Simulation summary

| crystal | system | theory | remark | result |
|---|---|---|---|---|
| reaction Ru(acac)2(CO)2(g) + 3 AlH3(N(CH3)3)(g) → Ru(s) + 3 AlH2(acac)(g) + 3/2 N(CH3)3(g) + 3/2 HCN(g) + 4 H2(g) | acac: acetylacetonate | RPBE//rev-vdW-DF2 | this method missed its lab check, putting depositions too far uphill | electronic reaction energy -1.48 eV; reaction free energy with each gas at 1 bar (200 °C) -6.28 eV; reaction free energy with each gas at 1 bar (300 °C) -7.10 eV; reaction free energy with each gas at 1 bar (400 °C) -7.94 eV |
| InGaZnO$_4$ with an amorphous structure | Ga atom (bonded to 4 O; 3.39 Å from the defect) at interstitial H (charge -1; as a hydroxyl; nearest metals Ga at 2.6 Å, Zn at 2.6 Å, Zn at 2.7 Å, In at 3.0 Å and Ga at 3.2 Å) | r²SCAN | not checked against measurements; a learned potential made the glass; it may ionize in a larger cell; metals trap two of the electrons, and in HSE06 such forms are almost never as stable as charge +1; includes a lasting rearrangement of the glass; without the cell's charged background, about 0.2 eV higher per unit of positive charge; with the core hole its sign may differ | initial-state Ga 1s binding-energy shift (relative to its element's mean in the defect-free film) 0.02 eV; initial-state Ga 1s binding-energy shift (relative to the same atom without the defect) 0.04 eV |
| gaseous SiCl(OH)3 | name: chlorotrihydroxysilane | ωB97M-V//ωB97X-D3(BJ) | not checked against measurements; the ion is at best metastable | adiabatic electron affinity (the anion is in loosely held pieces) -0.33 eV; anion vertical detachment energy (the anion is in loosely held pieces) 3.94 eV |
| bare Ru(0001) versus amorphous Ta2O5 with 4.7 OH per nm² | initial uptake of bis(ethylcyclopentadienyl)ruthenium after the inhibitor aniline (100 Pa; a full layer wherever it stays), precursor at 10 Pa | transition-state theory on optB88-vdW//r2SCAN+rVV10 (no better than guessing on published processes) | r2SCAN+rVV10 missed its lab check on sticking probabilities; first steps on ideal surfaces, not a film's selectivity; one patch of a glass that a learned potential made; the slab has a lower form; this approach missed its lab check on selectivity; uptake on Ru(0001) may be too high; uptake on Ta2O5 is rough | log10 of the uptake rate on Ru(0001) over that on Ta2O5 (250 °C) 33.4; log10 of the uptake rate on Ru(0001) over that on Ta2O5 (350 °C) 29.0 |
| bare Rh(111) surface | Br atom (in BrSi; bonded to Si) of reacted SiBr4 (split into BrSi (on Rh) and 3 × Br (on Rh)), coverage 1.01 per nm² | r2SCAN on r2SCAN+rVV10 geometries | other products may be lower | Bader charge of Br (ground state) -0.66 e; Bader charge of Br (with the core hole, counting its charge) -0.04 e; adsorbate's gain of Bader electrons with the core hole (which overstates the charge transfer) 0.97 |
| pristine W(110) | bis(tert-butylimido)bis(dimethylamido)molybdenum adsorbed, 1.48 nm² cell | r2SCAN+rVV10 | - | change in the cell's dipole moment on adsorption (positive if its positive end points outward) 1.40 e Å; change in work function on adsorption -1.71 eV; zero-point correction to the adsorption energy 0.00 eV; harmonic entropy of adsorption (250 °C, 1 bar) -318 J/(mol K) |
| gas-phase dissociative ionization e⁻ + MoCl5(NMe3) → MoCl5⁺ + NMe3 + 2 e⁻ | - | r2SCAN-D4//ωB97X-D3(BJ) | not checked against measurements | thermochemical threshold energy at 0 K 9.72 eV |
| PtCl adsorbate on PtSi(011) with Si termination, indexed with axes b < a < c | - | optB88-vdW//rev-vdW-DF2 | the same calculation in rev-vdW-DF2 missed its lab check | formation energy (against Pt(s), HCl(g) and H2(g)) -0.73 eV |
| Ru(acac)3 adsorbed on hydroxylated monoclinic ZrO2(-111), with 4.5 bridging OH per nm² | coverage 0.56 per nm², intact | r2SCAN+rVV10 | partly dissociated, with a bond stretched by over 18%; a bond of the surface opens | net Bader charge on the adsorbate -0.13 e; vacuum level shift on adsorption -0.80 eV; magnitude of the adsorbate's Hirshfeld spin moment 0.98 μB |
| HfO$_2$ (monoclinic, (001) orientation) on SiO$_2$ (amorphous) | O atom (bonded to 2 Si at 1.63 Å with an angle of 135°; 4.8 Å from the defect's centre; 4.0 Å into the amorphous SiO2 from the interface) at an O vacancy (charge 0; 3.5 Å into the amorphous SiO2 from the interface) in a stack | PBEsol ΔSCF on HSE06 geometries | atoms' shifts narrowly missed their lab check; one small model of the interface | core-level O 1s binding-energy shift (relative to the same atom without the defect) -0.06 eV; initial-state part of the O 1s shift (relative to the same atom without the defect) -0.06 eV; final-state (screening) part of the O 1s shift (relative to the same atom without the defect) 0.00 eV |
| surface reaction NH$_3$(ads) + Cl(ads) → NH$_2$(ads) + HCl(ads) on Co/Si-terminated CoSi(100) | - | harmonic transition-state theory on optB88-vdW//rev-vdW-DF2 | the same calculation in rev-vdW-DF2 missed its lab check on barriers | log10 of the forward rate constant in s⁻¹ (200 °C, per site at unit coverages) 1.7; log10 of the forward rate constant in s⁻¹ (300 °C, per site at unit coverages) 3.5; log10 of the forward rate constant in s⁻¹ (400 °C, per site at unit coverages) 4.9; log10 of the backward rate constant in s⁻¹ (300 °C, per site at unit coverages) 11.1 |
| amorphous HfO$_2$ surface with an OH density of 6.7 nm⁻² | reaction O-H* + Hf(NMe2)4 → O-Hf(NMe2)3* + HNMe2 (Hf(NMe2)4 = tetrakis(dimethylamido)hafnium), 1.19 nm² cell, gas at 10 Pa | transition-state theory on ωB97M-V//r2SCAN+rVV10 | r2SCAN+rVV10 missed its lab check on sticking probabilities; a lower path may exist; includes a rearrangement of the surface; one patch of a glass that a learned potential made; with estimated vibrations | Arrhenius activation energy of the reaction from the adsorbed state (250 °C) 0.18 eV; log10 of the rate constant of the reaction from the adsorbed state in s⁻¹ (250 °C) 10.3 |
| amorphous 1:1:2 indium-gallium-zinc oxide | O atom (bonded to 1 In, 1 Ga and 2 Zn at 1.86 to 2.26 Å), defect-free, quenched sample 2 | r2SCAN with semicore states | such values missed their lab check; a learned potential made the glass | quadrupole coupling C_Q of ¹⁷O -3.46 MHz |
| gaseous Ta(NtBu)(NMe2) | name: (tert-butylimido)(dimethylamido)tantalum | ωB97M-V without VV10//ωB97X-D3(BJ) | not checked against measurements | mean static electronic polarizability 25.3 Å³ |
| α-cristobalite SiO$_2$(101) at a single-silanol coverage of 4.9 groups/nm² | etch step (*O)3Si(OH) + H2O(g) + NH3(g) → (*O)2Si(OH)2 + *OH + NH3(g) (H2O breaking the Si-O back bond, with NH3 as the proton's relay), 1.63 nm² cell | transition-state theory on RPBE//r2SCAN+rVV10 | r2SCAN+rVV10 missed its lab check on barriers; the products lie above the transition state | log10 of the rate constant of crossing the barrier in s⁻¹ (from the adsorbed state, 25 °C) -13.0; log10 of the rate constant of crossing the barrier in s⁻¹ (from the adsorbed state, 250 °C) -2.6; log10 of the rate constant of crossing the barrier in s⁻¹ (from the adsorbed state, 600 °C) 2.9 |
| argutite (germania) | S$_{O}$ defect, neutral, 1e20 defects/cm³, averaged over directions | HSE06 (partly with r2SCAN force constants) + T-matrix and Boltzmann transport | the same calculation in r2SCAN missed its lab check | lattice thermal conductivity at 300 K (with only the defect's mass change) 51.2 W/(m K); lattice thermal conductivity at 300 K (with only the defect's force-constant change) 41.3 W/(m K) |